Computed values

compound  symmetry  case  theory  remark  ΔEf [eV/atom]
orthorhombic GeS  -  nanosheet, 1L nanosheet  PET-OMat-S (machine-learned potential)  doubtful: it includes the strain energy of another functional's geometry  -0.2
PtS2  P-3m1  nanosheet, 1L nanosheet  MACE-MPA-0+D3(BJ) (machine-learned potential)  -  -0.3
NiFe3O4  Pm-3m  -  DFT-PBE  -  -0.8
ZnMgO2  P4/mmm  -  PBE+D3  doubtful: it includes the strain energy of another functional's geometry  -2.1
CoNiAl  P3m1  -  DFT-PBEsol  -  -0.1
ZnMnCl4  C2/m  -  rVV10  -  -1.2
TiNbCa2O6  P4/mmm  -  DFT (LDA)  doubtful: it includes the strain energy of another functional's geometry  -3.3
Mo3SeS5  Cm  -  MACE-MPA-0+D3(BJ) (machine-learned potential)  -  -0.9
ReW2O9  P-3m1  -  DFT-PBEsol  doubtful: it includes the strain energy of another functional's geometry  -2.0
In6P2Sb3As  Pmm2  -  DFT-PBEsol  -  -0.1
TaNbRu2  P4/mmm  -  DFT-PBE  doubtful: it includes the strain energy of another functional's geometry  -0.3
ZrHfC2  R-3m  -  DFT (LDA)  doubtful: it includes the strain energy of another functional's geometry  -1.0